First-principles data

With DFT-PBE, we obtain for TlCsI₂ in P3̄m1, no. 164 an elastic tensor component C13 of 8.09 GPa, an elastic tensor component C33 of 18.31 GPa, an elastic tensor component C44 of 7.13 GPa, a Voigt-Reuss-Hill Poisson ratio ν_VRH of 0.317, a polycrystalline longitudinal sound velocity of 1.875 km/s and a S-wave velocity of the polycrystalline material of 0.971 km/s. With PBE+D3(BJ), we obtain for Mo₂SSe₂Te in P3m1, no. 156 a V/N of 20 Å³ per atom. Calculations on CdMgS₂ in R3m, no. 160 with DFT-r2SCAN yield an electron effective mass m* of 0.22 m_0. With DFT-PBE, we obtain for Nb₂V₄N₃ in C2/m, no. 12 a formation enthalpy of -0.9 eV atom⁻¹. Calculations on Mg₂PCl in R3m, no. 160 with SevenNet-l3i5+D3(BJ) (machine-learned potential) yield a shear modulus (VRH average) of 13.00 GPa, an isotropic Young's modulus in the Voigt–Reuss–Hill (VRH) scheme of 36.05 GPa, an elastic tensor component C11 of 90.33 GPa, an elastic tensor component C12 of 60.97 GPa, an elastic tensor component C13 of 33.76 GPa and an elastic tensor component C33 of 61.06 GPa. With revPBE+D3, we obtain for Zn2SSe in P-4m2 (+2.4% biaxial strain in the (110) plane) a V/N of 21 Å³ per atom. With DFT-PBE, we obtain for Ge₂SbAsSe₅ in P3m1, no. 156 (remark: doubtful: the gap is so narrow that the bands may be inverted) a harmonic average of the effective mass of holes over crystal directions of 0.169 m_0. Calculations on silver aluminium telluride in P3m1, no. 156 with SevenNet-0 (machine-learned potential) yield a shear modulus (VRH average) of 7.30 GPa, an isotropic Young's modulus in the Voigt–Reuss–Hill (VRH) scheme of 20.60 GPa, an elastic tensor component C11 of 47.06 GPa, an elastic tensor component C12 of 33.22 GPa, an elastic tensor component C13 of 32.50 GPa and an elastic tensor component C33 of 58.46 GPa. With DFT-r2SCAN, we obtain for Sn₂Se₃Te in P3̄m1, no. 164 an average DOS within approximately ±0.4 eV of the Fermi level of 0.164 states/eV per atom. Calculations on Zr2PbSiO8 in I-4m2 with DFT-PBEsol yield a V/N of 12 Å³ per atom. Calculations on ZnPbS₂ in P3m1, no. 156 with DFT-PBE yield a formation enthalpy of -0.5 eV atom⁻¹. Calculations on CaZn3S4 in P3m1 with DFT (LDA) yield an electron effective mass m* of 0.19 m_0.